When InGa2N2As (#156) is calculated with PBE+SOC, the density of states N(E) averaged over approximately EF ± 0.2 eV is 0.110 states/eV per atom.
When Al2TeSe (#123) is calculated with GGA-PBEsol (remark: doubtful), the density of states N(E) averaged over approximately EF ± 0.2 eV is 0.495 states/eV per atom and the average band velocity magnitude at EF is 7.875 10⁵ m/s.
When TiTa intermetallic (#65) is calculated with GGA-PBEsol, the density of states N(E) averaged over approximately EF ± 0.2 eV is 1.718 states/eV per atom and the average band velocity magnitude at EF is 3.671 10⁵ m/s.
When the titanium platinum nickel silicide Ti2PtNiSi4 (#6) (+1% equibiaxial strain in (010), other strain components zero) is calculated with PW91, the density of states N(E) averaged over approximately EF ± 0.2 eV is 0.616 states/eV per atom.
We ran GGA-PBE on the tantalum tungsten carbide Ta4WC5 (#87) and found that its density of states N(E) averaged over approximately EF ± 0.2 eV is 0.346 states/eV per atom.
We ran optB86b-vdW on Cd2SSe (#166) (pressurized to 2 GPa) (remark: doubtful) and found that its density of states N(E) averaged over approximately EF ± 0.2 eV is 0.123 states/eV per atom.
We ran PBE+D3(BJ) on ZrMoS4 (P-6m2) (+1.5% uniaxial strain along [11-20]) (remark: doubtful) and found that its density of states N(E) averaged over approximately EF ± 0.2 eV is 0.169 states/eV per atom.
When the sodium nickel cobalt arsenide Na2NiCoAs2 (#115) (under biaxial strain of -0.75% in the (110) plane) is calculated with GGA-PBE, the density of states N(E) averaged over approximately EF ± 0.2 eV is 0.668 states/eV per atom, the degree of spin polarisation around EF is -1.30 %, the largest single-site spin moment (m_max) is 1.106 μB, the E_strain is 0.745 meV/atom and the average in-plane stress (σxx + σyy)/2 (tensile > 0) is -0.717 GPa.
We ran WC on a sheet of tantalum selenide TaSe2 and found that its density of states N(E) averaged over approximately EF ± 0.2 eV is 0.792 states/eV per atom.
We ran GGA-PBE on PtNi2Fe3 (P3m1) and found that its density of states N(E) averaged over approximately EF ± 0.2 eV is 0.795 states/eV per atom, its degree of spin polarisation around EF is -62.72 % and its largest single-site spin moment (m_max) is 2.808 μB.
We ran LAK on the vanadium chromium nitride V4CrN5 (#87) and found that its density of states N(E) averaged over approximately EF ± 0.2 eV is 0.595 states/eV per atom, its degree of spin polarisation around EF is 18.04 % and its largest single-site spin moment (m_max) is 2.639 μB.
When the platinum nickel selenide PtNiSe2 (#160) (using the PtNiTe2 cell parameters) is calculated with r2SCAN+rVV10, the density of states N(E) averaged over approximately EF ± 0.2 eV is 0.622 states/eV per atom and the average band velocity magnitude at EF is 4.611 10⁵ m/s.
We ran GGA-PBEsol on SrCd2CO (#156) and found that its density of states N(E) averaged over approximately EF ± 0.2 eV is 0.189 states/eV per atom.
We ran r²SCAN on Sr2Ta2Ir4Ga (C2/m) and found that its density of states N(E) averaged over approximately EF ± 0.2 eV is 0.470 states/eV per atom.
When Si2CSn (#25) (pressurized to 5 GPa) is calculated with optB88-vdW, the density of states N(E) averaged over approximately EF ± 0.2 eV is 0.251 states/eV per atom and the average band velocity magnitude at EF is 8.321 10⁵ m/s.
We ran revPBE on a sheet of TiSTe (in-plane uniaxial ε = -0.75%, ⊥ shortest lattice translation) and found that its density of states N(E) averaged over approximately EF ± 0.2 eV is 0.312 states/eV per atom, its E_strain is 0.428 meV/atom and its in-plane uniaxial stress (+ tensile, − compressive) is -0.421 N/m.
When NaHg2 (P6/mmm) is calculated with DFT-LDA, the density of states N(E) averaged over approximately EF ± 0.2 eV is 0.335 states/eV per atom and the average band velocity magnitude at EF is 9.658 10⁵ m/s.
We ran GGA-PBE on Eu2STe (#123) (under uniaxial strain of -2% in the [001] direction) (remark: doubtful) and found that its density of states N(E) averaged over approximately EF ± 0.2 eV is 0.686 states/eV per atom and its degree of spin polarisation around EF is 83.88 %.
We ran r2SCAN+rVV10 on ZrMoCN (#156) (under uniaxial strain of -3% in the [0001] direction) and found that its density of states N(E) averaged over approximately EF ± 0.2 eV is 0.542 states/eV per atom and its average band velocity magnitude at EF is 3.651 10⁵ m/s.
When the tantalum molybdenum sulfide TaMoS4 (#187) (shear strain of +0.75% between the [1-100] and [11-20] directions) is calculated with PBE+D3(BJ), the density of states N(E) averaged over approximately EF ± 0.2 eV is 0.386 states/eV per atom, the E_strain is 0.266 meV/atom and the τ_shear is 0.581 GPa.
When Rb5Au3 intermetallic (#156) is calculated with GGA-PBE, the density of states N(E) averaged over approximately EF ± 0.2 eV is 0.538 states/eV per atom.
When Mn2Ni2N (Cmmm) (at 3 GPa) is calculated with PW91, the density of states N(E) averaged over approximately EF ± 0.2 eV is 0.734 states/eV per atom, the degree of spin polarisation around EF is -27.46 % and the largest single-site spin moment (m_max) is 2.563 μB.
We ran GGA-PBEsol on Hf2CN (P4/mmm) and found that its density of states N(E) averaged over approximately EF ± 0.2 eV is 0.215 states/eV per atom and its average band velocity magnitude at EF is 9.161 10⁵ m/s.
When NiAs-type MoN (#194) (under uniaxial strain of +1% in the [11-20] direction) is calculated with vdW-DF-cx, the density of states N(E) averaged over approximately EF ± 0.2 eV is 0.468 states/eV per atom and the average band velocity magnitude at EF is 6.906 10⁵ m/s.
We ran r²SCAN on LuIn2Ga intermetallic (#123) (under uniaxial strain of +1.6% in the [100] direction) and found that its density of states N(E) averaged over approximately EF ± 0.2 eV is 0.377 states/eV per atom and its average band velocity magnitude at EF is 7.738 10⁵ m/s.
When the europium tin nitride EuSnN2 (#156) is calculated with LAK, the density of states N(E) averaged over approximately EF ± 0.2 eV is 0.598 states/eV per atom, the average band velocity magnitude at EF is 1.531 10⁵ m/s, the degree of spin polarisation around EF is 84.67 % and the largest single-site spin moment (m_max) is 6.213 μB.
We ran GGA-PBE on CrFeB8 (P2/m) (+1.5% uniaxial strain along [100]) and found that its density of states N(E) averaged over approximately EF ± 0.2 eV is 0.209 states/eV per atom.
When Au2In intermetallic (#194) is calculated with GGA-PBE, the density of states N(E) averaged over approximately EF ± 0.2 eV is 0.236 states/eV per atom.
When the manganese rhodium germanide MnRh2Ge (#225) (using the MnCo2Ge cell parameters) is calculated with GGA-PBE, the density of states N(E) averaged over approximately EF ± 0.2 eV is 0.516 states/eV per atom, the average band velocity magnitude at EF is 3.711 10⁵ m/s, the degree of spin polarisation around EF is -12.59 % and the largest single-site spin moment (m_max) is 3.387 μB.
We ran r²SCAN on the iron nitride Fe4N (#215) and found that its density of states N(E) averaged over approximately EF ± 0.2 eV is 0.765 states/eV per atom, its degree of spin polarisation around EF is -60.99 % and its largest single-site spin moment (m_max) is 2.423 μB. Experimentally, Fe4N (E2_1 cubic, Pm-3m) has an ordered moment of 2.01 μB (for Fe, 3c site).
When Ti2W3 (C2/m) is calculated with r²SCAN, the density of states N(E) averaged over approximately EF ± 0.2 eV is 1.017 states/eV per atom.
We ran r2SCAN+rVV10 on the zirconium nitride ZrN (#194) and found that its density of states N(E) averaged over approximately EF ± 0.2 eV is 0.305 states/eV per atom and its average band velocity magnitude at EF is 6.289 10⁵ m/s.